When an orthorhombic (Pca2_1) Hf₀.₅Zr₀.₅O₂(001) ferroelectric capacitor with C-terminated TiC(111) electrodes at zero bias (8 cation planes thick, ordered alloy, rock-salt TiC strained to fit the film, single domain, polarization counted from cubic fluorite, planes counted from the interface that the polarization points away from) is calculated with r²SCAN+rVV10 (remark: not checked against measurements; an electrode reconstructed; an interface reacted), the out-of-plane polar cation–anion displacement in cation layer 2 is 0.28 angstrom, the out-of-plane polar cation–anion displacement in cation layer 3 is 0.31 angstrom, the out-of-plane polar cation–anion displacement in cation layer 4 is 0.31 angstrom, the out-of-plane polar cation–anion displacement in cation layer 5 is 0.32 angstrom, the out-of-plane polar cation–anion displacement in cation layer 6 is 0.33 angstrom and the out-of-plane polar cation–anion displacement in cation layer 7 is 0.32 angstrom. We ran r²SCAN+rVV10 on the short-circuited W(110)/Pca2_1-Hf₀.₅Zr₀.₅O₂(001)/W(110) heterostructure (8 cation planes thick, ordered alloy, at +1% biaxial strain, bcc W strained to fit the film, abrupt single-domain model, polarization counted from cubic fluorite, planes counted from the interface that the polarization points away from) (remark: not checked against measurements) and found that its out-of-plane polar cation–anion displacement in cation layer 2 is 0.29 angstrom, its out-of-plane polar cation–anion displacement in cation layer 3 is 0.30 angstrom, its out-of-plane polar cation–anion displacement in cation layer 4 is 0.31 angstrom, its out-of-plane polar cation–anion displacement in cation layer 5 is 0.31 angstrom, its out-of-plane polar cation–anion displacement in cation layer 6 is 0.31 angstrom and its out-of-plane polar cation–anion displacement in cation layer 7 is 0.31 angstrom. We ran r²SCAN+rVV10 on the short-circuited Mo(110)/Pca2_1-Hf₀.₅Zr₀.₅O₂(001)/Mo(110) heterostructure (8 cation planes thick, ordered alloy, bcc Mo strained to fit the film, abrupt single-domain model, polarization counted from cubic fluorite, polarized from bottom to top, with one O vacancy in the outermost layer at the top interface, one per 79 Å², neutral cell, planes counted from the interface that the polarization points away from) (remark: not checked against measurements) and found that its out-of-plane polar cation–anion displacement in cation layer 2 is 0.27 angstrom, its out-of-plane polar cation–anion displacement in cation layer 3 is 0.29 angstrom, its out-of-plane polar cation–anion displacement in cation layer 4 is 0.29 angstrom, its out-of-plane polar cation–anion displacement in cation layer 5 is 0.29 angstrom, its out-of-plane polar cation–anion displacement in cation layer 6 is 0.30 angstrom and its out-of-plane polar cation–anion displacement in cation layer 7 is 0.30 angstrom. When a shorted capacitor of polar (Pca21) Hf0.5Zr0.5O2 (001) between Rh(110) electrodes (8 cation planes thick, ordered alloy, fcc Rh strained to fit the film, abrupt single-domain model, polarization counted from cubic fluorite, polarized from bottom to top, with one O moved from the film's outermost layer into the electrode at the top interface, one per 79 Å², neutral cell, planes counted from the interface that the polarization points away from) is calculated with r²SCAN+rVV10 (remark: not checked against measurements), the out-of-plane polar cation–anion displacement in cation layer 2 is 0.28 angstrom, the out-of-plane polar cation–anion displacement in cation layer 3 is 0.29 angstrom, the out-of-plane polar cation–anion displacement in cation layer 4 is 0.29 angstrom, the out-of-plane polar cation–anion displacement in cation layer 5 is 0.29 angstrom, the out-of-plane polar cation–anion displacement in cation layer 6 is 0.29 angstrom and the out-of-plane polar cation–anion displacement in cation layer 7 is 0.31 angstrom. When an orthorhombic (Pca2_1) ZrO₂(001) ferroelectric capacitor with Ti-terminated TiN(111) electrodes at zero bias (slab spanning 6 cation planes, NaCl-structure TiN constrained to the film's in-plane lattice, one domain, abrupt interfaces, P referenced to cubic fluorite and directed away from the interface where plane numbering starts) is calculated with r²SCAN+rVV10 (remark: not checked against measurements), the out-of-plane polar cation–anion displacement in cation layer 2 is 0.21 angstrom, the out-of-plane polar cation–anion displacement in cation layer 3 is 0.23 angstrom, the out-of-plane polar cation–anion displacement in cation layer 4 is 0.22 angstrom and the out-of-plane polar cation–anion displacement in cation layer 5 is 0.22 angstrom. When a shorted capacitor of polar (Pca21) ZrO2 (001) between Si-ended CoSi2(001) electrodes (8 cation planes thick, fluorite-type CoSi2 strained to fit the film, abrupt single-domain model, polarization counted from cubic fluorite, planes counted from the interface that the polarization points away from) is calculated with r²SCAN+rVV10 (remark: not checked against measurements), the out-of-plane polar cation–anion displacement in cation layer 2 is 0.29 angstrom, the out-of-plane polar cation–anion displacement in cation layer 3 is 0.30 angstrom, the out-of-plane polar cation–anion displacement in cation layer 4 is 0.30 angstrom, the out-of-plane polar cation–anion displacement in cation layer 5 is 0.30 angstrom, the out-of-plane polar cation–anion displacement in cation layer 6 is 0.30 angstrom and the out-of-plane polar cation–anion displacement in cation layer 7 is 0.29 angstrom. We ran r²SCAN+rVV10 on an orthorhombic (Pca2_1) Hf₀.₅Zr₀.₅O₂(001) ferroelectric capacitor with O-terminated RuO₂(100) electrodes at zero bias (8 cation planes thick, ordered alloy, rutile RuO2 strained to fit the film, abrupt single-domain model, polarization counted from cubic fluorite, planes counted from the interface that the polarization points away from) (remark: not checked against measurements; the film became distorted at an interface) and found that its out-of-plane polar cation–anion displacement in cation layer 2 is 0.11 angstrom, its out-of-plane polar cation–anion displacement in cation layer 3 is 0.19 angstrom, its out-of-plane polar cation–anion displacement in cation layer 4 is 0.19 angstrom, its out-of-plane polar cation–anion displacement in cation layer 5 is 0.20 angstrom, its out-of-plane polar cation–anion displacement in cation layer 6 is 0.19 angstrom and its out-of-plane polar cation–anion displacement in cation layer 7 is 0.18 angstrom. We ran r²SCAN+rVV10 on a shorted capacitor of polar (Pca21) Hf0.5Zr0.5O2 (001) between Ti-ended TiN(111) electrodes (8 cation planes thick, ordered alloy, rock-salt TiN strained to fit the film, abrupt single-domain model, polarization counted from cubic fluorite, with 1/2 F added for each outermost cation at its top interface, polarized toward the top interface, planes counted from the interface that the polarization points away from) (remark: not checked against measurements) and found that its out-of-plane polar cation–anion displacement in cation layer 2 is 0.27 angstrom, its out-of-plane polar cation–anion displacement in cation layer 3 is 0.28 angstrom, its out-of-plane polar cation–anion displacement in cation layer 4 is 0.28 angstrom, its out-of-plane polar cation–anion displacement in cation layer 5 is 0.28 angstrom, its out-of-plane polar cation–anion displacement in cation layer 6 is 0.28 angstrom and its out-of-plane polar cation–anion displacement in cation layer 7 is 0.28 angstrom. When the short-circuited Au(111)/Pca2_1-Hf₀.₅Zr₀.₅O₂(001)/Au(111) heterostructure (tFE = 8 cation layers, ordered cations, fcc-Au strained to the FE lattice, abrupt monodomain model, P vs. cubic fluorite, layer 1 at the interface P points away from) is calculated with r²SCAN+rVV10 (remark: not checked against measurements; an electrode reconstructed), the out-of-plane polar cation–anion displacement in cation layer 2 is 0.37 angstrom, the out-of-plane polar cation–anion displacement in cation layer 3 is 0.29 angstrom, the out-of-plane polar cation–anion displacement in cation layer 4 is 0.30 angstrom, the out-of-plane polar cation–anion displacement in cation layer 5 is 0.30 angstrom, the out-of-plane polar cation–anion displacement in cation layer 6 is 0.31 angstrom and the out-of-plane polar cation–anion displacement in cation layer 7 is 0.35 angstrom.